Computed values

| crystal | symmetry | functional | energy of formation [eV/atom] |
|---|---|---|---|
| ordered Mg$_{0.75}$Cd$_{0.25}$Te | P$\bar{4}$3m | r²SCAN+rVV10 | -0.9 |
| Ca2Rh3As3 | Immm | r²SCAN | -0.9 |
| Y$_{16}$InRu$_{15}$O$_{48}$ | P$\bar{1}$ | r²SCAN | -2.5 |
| K$_{5}$AuP$_{2}$ | P6$_{3}$/mmc | r²SCAN+rVV10 | -0.5 |
| TiPd4Zn3 | I4/mmm | r²SCAN | -0.6 |
| NbHTe$_{2}$ | R3m | r²SCAN+rVV10 | -0.6 |
| Ti$_{4}$FeSb$_{2}$ | I4/mcm | r²SCAN | -0.5 |
| Sc$_{3}$Ti$_{5}$N$_{8}$ | R$\bar{3}$m | r²SCAN | -2.0 |